Calculated properties

Task: estimate the rVV10 result for beta-oxygen in R-3m, rhombohedral (remark: doubtful).
Answer: me* 3.45 m0

Task: estimate the r²SCAN result for Sn2Pb3Se3Te2 in R-3m, rhombohedral (remark: doubtful: the gap is so narrow that the bands may be inverted).
Answer: me* 0.16 m0

Q: What does r²SCAN give for PbZn4SSe4 in I-4m2, tetragonal?
A: The me* is 0.60 m0.

Q: What does rVV10 give for Mn2GeCl6 in C2/m, monoclinic (using the Mn2GeBr6 cell parameters) (remark: doubtful)?
A: The me* is 2.80 m0.

Q: What does TASK give for a sheet of MgCl2 (-0.5% biaxial strain in its plane) (remark: doubtful: the result may have an error that comes from the set-up or the analysis)?
A: The me* is 0.74 m0.

Task: estimate the LDA result for C50H56F4N4O2 in P-1, triclinic.
Answer: me* 1.70 m0

Q: What does EV93 give for C8H6Cl4 in P-1, triclinic (remark: doubtful)?
A: The me* is 2.96 m0.

Q: What does GGA-PBEsol give for Rb4NaInLi2Te4 in I-42m, tetragonal?
A: The me* is 0.42 m0.

Q: What does r2SCAN+D3(BJ) give for Ge2H6O2S in Cmcm, orthorhombic ([010] axis strained uniaxially by -1.5%)?
A: The me* is 0.77 m0.

Q: What does r2SCAN+D3(BJ) give for TeSO4 in C2/c (at 2 GPa) (remark: doubtful)?
A: The me* is 1.38 m0.

Task: estimate the HSE12s result for C4OS5 in Pc (at 4 GPa).
Answer: me* 1.30 m0

Task: estimate the GGA-PBEsol result for Fr2HfCl6 in P-3m1.
Answer: me* 1.96 m0